ωB97M-V/SMD//B3LYP-D4 with no outer waters run on [Sr(H₃SiO₄)(H₂O)₆]+ in water, distorted dodecahedral, singlet, ligand bound by 1 O and 1 OH, protonated at O ×2 and coordinated O; ligand, in any protonation state: silicate finished: WBI(Sr–O_ligand) = 0.04, Wiberg bond order from Sr to the ligand's OH = 0.04, WBI_min(Sr–OH2) = 0.04, Sr–H₂O Wiberg bond order (highest value) = 0.05